DFT results

crystal; symmetry; functional; remark; enthalpy of mixing ΔH_mix from the C2/m end members YSc3N4 and YAl3N4 [meV per atom]
Al2ScYN4; P1, triclinic; r2SCAN; doubtful: it includes the strain energy of another functional's geometry; 63.35